First-principles data

Calculations on the (001) surface of Mg5RhPd5Pb (space group P4/mmm) with RPBE yield an adsorption energy of H by RPBE of -0.09 eV.

With RPBE, we obtain for the (112) surface of PdZn3 (space group I4/mmm) (slab: large) an adsorption energy of H by RPBE of 0.13 eV, an adsorption energy of CO by RPBE of -0.44 eV and an adsorption energy of H less that of CO by RPBE of 0.58 eV.

Calculations on the (112) surface of Ru4ZnAl2Sn (space group P4/mmm) with RPBE yield an adsorption energy of H by RPBE of -0.58 eV, an adsorption energy of OH by RPBE of -0.30 eV and an adsorption energy of H less that of OH by RPBE of -0.28 eV.

With RPBE, we obtain for a (101)-oriented Pd2GaSi surface (space group P21) (slab: large) an adsorption energy of H by RPBE of -0.06 eV.

Calculations on a (103)-oriented Ta7WSi16 surface (space group F222) with RPBE yield an adsorption energy of H by RPBE of -0.12 eV, an adsorption energy of N by RPBE of -0.65 eV and an adsorption energy of H less that of N by RPBE of 0.53 eV.

Calculations on a (101)-oriented TiNbN2 surface (space group C2/m) with RPBE yield an adsorption energy of H by RPBE of -0.07 eV.

Calculations on a (001)-oriented Ir6ZnAl5 surface (space group P4/mmm) with RPBE yield an adsorption energy of H by RPBE of -0.60 eV, an adsorption energy of OH by RPBE of -0.30 eV and an adsorption energy of H less that of OH by RPBE of -0.30 eV.

Calculations on a (100)-oriented AlTi7N8 surface (space group Fm-3m) with RPBE yield an adsorption energy of H by RPBE of -0.10 eV.

Calculations on a (311)-oriented Ni7H8 surface (space group Fm-3m) with RPBE yield an adsorption energy of H by RPBE of -0.44 eV.

With RPBE, we obtain for Tc3Ge2As (space group P212121) an adsorption energy of H by RPBE of -0.27 eV.

With RPBE, we obtain for a (211)-oriented Ta2WAu surface (space group P42/mmc) an adsorption energy of H by RPBE of -0.85 eV.

Calculations on a (001)-oriented Mn3Pd5CuPb surface (space group P4/mmm) with RPBE yield an adsorption energy of H by RPBE of -0.08 eV.

With RPBE, we obtain for a (111)-oriented dicalcium stannate surface (space group Pbam) an adsorption energy of H by RPBE of -0.04 eV.

With RPBE, we obtain for a (001)-oriented Sr8Ru15Sb16 surface (space group P-4m2) (slab: large) an adsorption energy of H by RPBE of 0.06 eV, an adsorption energy of CH3 by RPBE of 1.28 eV and an adsorption energy of H less that of CH3 by RPBE of -1.22 eV.

With RPBE, we obtain for a (001)-oriented ZrW3Zn surface (space group P4/nmm) an adsorption energy of H by RPBE of 0.07 eV, an adsorption energy of N by RPBE of -0.57 eV and an adsorption energy of H less that of N by RPBE of 0.64 eV.

With RPBE, we obtain for a (100)-oriented MgPd2Ga surface (space group I4/mmm) (slab: large) an adsorption energy of H by RPBE of -0.24 eV, an adsorption energy of CO by RPBE of -0.81 eV and an adsorption energy of H less that of CO by RPBE of 0.57 eV.